{"compound": "full-Heusler AlAu2Sc", "method": "RPBE + Boltzmann transport", "remark": "the same calculation in r2SCAN missed its lab check; the phonons aren't converged; the lattice has imaginary phonons at 295 K in one or more functionals; the mean free path is too short for Boltzmann transport to be reliable", "electron mean free path λ at 295 K, from the ρλ product and the phonon-limited resistivity [nm]": 3.16, "current-weighted average mean free path of electrons at 295 K [nm]": 3.51}
{"compound": "the gas-phase dissociative electron attachment e⁻ + CHBrI → CHBr⁻ + I", "method": "ωB97M-V//ωB97X-D3(BJ)", "remark": "not checked against measurements", "thermochemical onset at 0 K [eV]": 0.88}